First-principles data

Formula  Symmetry  Functional  Remark  Result
Co$_2$BeSi  Fm$\bar{3}$m, no. 225  a calculation of the electrons' pair interaction (RPA screening on LDA's bands)  -  screened Coulomb repulsion μ 0.27
Gd$_2$ZrC$_2$Cl  P$\bar{3}$m1, no. 164  r2SCAN  the magnetic order is undecided  largest atomic moment 6.93 μB; magnetisation 1.58 T; size of the spin polarisation at Fermi level 8 %; lead of parallel spins over the best other order 0.0 meV per magnetic atom
(101) CsTaN$_2$ surface  I$\bar{4}$2d, no. 122  r2SCAN+rVV10  may be polar  surface energy 1.51 J/m2
V$_6$Au$_6$Al$_2$C$_3$  P$\bar{3}$m1, no. 164  r2SCAN  -  density 11.27 g/cm³; energy above competing phases 38 meV/atom; cohesive energy 5.01 eV/atom; states at Fermi level 0.51 per eV per atom